## Ti10Si3As3 in P-62m
DFT (r2SCAN) results
formation energy per atom: -0.89 eV per atom